Formula	Method	Shortest distance across [Å]	Interface dipole [eV]
P63/mmc C(0001) on C2/c SrGa4O7(110)	r2SCAN+rVV10	2.85	-0.30